Simulation summary

amorphous InGaZnO4, O atom (bonded to 2 Ga and 1 Zn; 3.82 Å from the defect) at an O vacancy (charge +2; the missing O was bonded to 1 In, 1 Ga and 2 Zn; nearest metals Zn at 2.2 Å, Zn at 2.4 Å, In at 2.4 Å, Ga at 3.0 Å and In at 3.6 Å) / LAK on r2SCAN geometries (remark: such values missed their lab check; a learned potential made the glass; includes a lasting rearrangement of the glass) / quadrupole coupling C_Q of ¹⁷O: 3.76 MHz